DFT-HSE06 run on wurtzite AlN (space group P63mc), pair made of a Mg-on-Al substitution and a Sc-on-Al substitution, charge 0, spin 1/2, about Cs symmetry, nucleus: Al with 4 N at 1.87 to 1.91 Å, 1.91 Å from the atom with the most spin, mean of 2 alike finished: ²⁷Al nuclear quadrupole coupling constant (NQCC) = 5.64 MHz, electric field gradient asymmetry parameter = 0.43, N↑ − N↓ in the atom's Voronoi cell = -0.003 electrons, net s-electron spin within the atom's projector augmented-wave sphere = -0.003 electrons, net p-electron spin within the atom's projector augmented-wave sphere = -0.004 electrons, N_d↑ − N_d↓ in the atom's PAW sphere = 0.004 electrons
PBEsol on HSE06 geometries run on alpha-Al2O3, Cr-on-Al substitution, charge -2, spin 5/2, about C3 symmetry, nucleus: Al with 6 O at 1.83 to 1.99 Å, 3.24 Å from the atom with the most spin, mean of 3 alike finished: ²⁷Al nuclear quadrupole coupling constant (NQCC) = -7.07 MHz, N↑ − N↓ in the atom's Voronoi cell = 0.004 electrons